Simulation summary

compound  symmetry  theory  remark  net magnetization [μ_B/atom]
Ga₄Co₄Ho₃  I4̄3m  revTPSS  4f moments left out  0.00
CsCl-type MoTa  -  DFT-r2SCAN  -  0.00
Ag2CdSiS4  Pc  DFT-r2SCAN  -  0.00
V₄YbO₈  P2₁/c  DFT-r2SCAN  -  0.46
Sn₁₅AgTe₁₆  Im3̄m  r2SCAN+rVV10  -  0.00
ReTa₇Ba₈O₁₆N₈  P4mm  DFT-r2SCAN  -  0.00
TbCsSe₄  P4/nbm  DFT-r2SCAN  4f moments left out  0.00
CrBF₅  C2/c  r2SCAN+U  the magnetic order is undecided  0.57
La4Pd3Cu  Pmm2  DFT-r2SCAN  -  0.00
AlGa₂Co  Cmcm  DFT-r2SCAN  -  0.00
Ni₃Pr₇  P6₃mc  DFT-r2SCAN  4f moments left out  0.00
InAu₂Ce  Fm3̄m  DFT-r2SCAN  the magnetic order is undecided  0.00
SrSnP₂O₈  C2/m  r2SCAN+rVV10  -  0.00
AgCdInS3  Cc  DFT-r2SCAN  -  0.00
CaSr₁₁Ba₂₄O₃₆  Pmm2  r2SCAN0  -  0.00
Zr₁₈H  R3̄m  DFT-r2SCAN  -  0.00
Zr₅Ba₂O₉  P4/mmm  DFT-r2SCAN  -  0.00
Ga₂Ag₁₃  P1̄  r2SCAN+rVV10  -  0.00
Zr₆GaN₄  P6₃/mmc  DFT-r2SCAN  -  0.00
hexagonal BiPO₄  P3₁21  DFT-HSE06  -  0.00
V₂TiC₂  Immm  DFT-r2SCAN  -  0.00
ScNiB3  Cmcm  DFT-r2SCAN  -  0.00
SnBa₆O₂  C2/m  r2SCAN+rVV10  the magnetic order is undecided  0.19
Ga₈Pt₂Co₃  Cmmm  DFT-PBEsol  -  0.00